Calculated properties

We ran r²SCAN with spin–orbit coupling on TlBr₄ in C2/m and found that its hole-band spin splitting is 0.00 meV, its VB spin-splitting coefficient α is 0.00 eV Å, its magnitude of the conduction-band spin splitting is 0.00 meV and its CB spin-splitting coefficient α is 0.00 eV Å.

We ran r²SCAN on YCo₂Al₉ in P6/mmm and found that its 11 component of the elastic stiffness tensor in Voigt notation is 170 GPa, its 12 component of the elastic stiffness tensor in Voigt notation is 84.9 GPa, its 13 component of the elastic stiffness tensor in Voigt notation is 57.1 GPa, its 33 component of the elastic stiffness tensor in Voigt notation is 168 GPa and its 44 component of the elastic stiffness tensor in Voigt notation is 71.5 GPa.